Computed values

[r2SCAN+rVV10] CuH₂P₂O₇ in C2/c: net spin moment = 0.00 μB per atom
[r2SCAN+rVV10] C₁₂H₁₃N₂O₈V in P1̄: energy above the convex hull = 180 meV per atom, cohesion energy = 5.07 eV atom⁻¹, density ρ = 1.77 g cm⁻³
[r2SCAN+rVV10] K₂NaRuCl₆ in C2/m: calculated direct band gap = 0.59 eV
[r2SCAN+rVV10] Zn₂(TeO₃)Br₂ in Pccn: occupation n_4p per Br atom = 5.6, centre of gravity of the occupied Br 4p states with respect to the top of the valence band = -1.32 eV, occupation n_2p per O atom = 5.1, centre of gravity of the occupied O 2p states with respect to the top of the valence band = -3.16 eV
[r2SCAN+U shifted to the HSE06 gap] CaMg30FeO32 in P4/mmm: zero-frequency electronic refractive index = 1.73, high-frequency relative permittivity = 3.00, refractive index at 589 nm = 1.75, static electronic birefringence = 0.002, refractive-index anisotropy at 589 nm = 0.002, Abbe number = 55
[r2SCAN] Ca₂ZnSi₂ in C2/m: EFG Vzz (Zn) = 7.07 ×10²¹ V/m², (Vxx − Vyy)/Vzz at the Zn site = 0.05, magnitude of the Zn quadrupole coupling constant = 20.9 MHz, highest Zn NQR frequency = 6.26 MHz
[HSE06] KUSe₃S in P2₁/m: calculated direct band gap = 1.67 eV
[r2SCAN] VPd₆In in P4/mmm: magnitude of the In quadrupole coupling constant = 36.9 MHz, highest In NQR frequency = 6.15 MHz
[r2SCAN+rVV10] Ba2SnTe4 in P21/m: occupation n_5p per Ba atom = 6.0, centre of gravity of the occupied Ba 5p states with respect to the top of the valence band = -13.45 eV, occupation n_5s per Sn atom = 1.3, centre of gravity of the occupied Sn 5s states with respect to the top of the valence band = -8.18 eV, occupation n_5p per Sn atom = 2.4, occupation n_5s per Te atom = 1.8
[r2SCAN+rVV10] Na₃Y₂PuSe₆ in C2/m: formation enthalpy = -1.92 eV atom⁻¹
[r2SCAN] Co2ZrGe in Fm-3m: occupation n_3d per Co atom = 7.9, band center ε_3d − EF of occupied Co states = -2.03 eV, occupation n_4d per Zr atom = 3.3, band center ε_4d − EF of occupied Zr states = -2.94 eV, occupation n_4s per Ge atom = 1.3, band center ε_4s − EF of occupied Ge states = -9.83 eV
[r2SCAN + spin-orbit coupling] BaYCuSeS₂ in Cmcm: valence-band spin splitting Δv = 0.00 meV, spin-splitting parameter α of the valence band = 0.00 eV Å, conduction band spin-splitting energy = 0.00 meV, conduction-band spin-splitting constant α = 0.00 eV Å
[r2SCAN+rVV10] C₁₂H₂₂N₆O₁₀ in P1̄: rate of change of the band gap with pressure = 0.4 meV/GPa, calculated ∂Eg/∂(ln V) = 0.00 eV, calculated dE_g^dir/d ln V = -0.11 eV, hydrostatic bulk modulus = 13.1 GPa
[r2SCAN] CsMn(SCN)₃ in P2₁/c: EFG Vzz (Cs) = -3.83 ×10²¹ V/m², (Vxx − Vyy)/Vzz at the Cs site = 0.48, magnitude of the Cs quadrupole coupling constant = 0.318 MHz, highest Cs NQR frequency = 0.066 MHz
[r2SCAN+U+rVV10] MgV₈O₂₀ in Pm: DOS(EF) = 0.15 per eV per atom
[r2SCAN] Ba₃In₄Sn₄ in Immm: intraband plasma frequency = 3.43 eV, root-mean-square Fermi velocity = 6.32 ×10⁵ m/s, product of electrical resistivity ρ and carrier mean free path λ = 29.5 ×10⁻¹⁶ Ω m², smallest intraband plasma frequency = 2.80 eV, highest plasma frequency ωp in any direction = 3.76 eV, ρλ product along the best axis = 23.3 ×10⁻¹⁶ Ω m²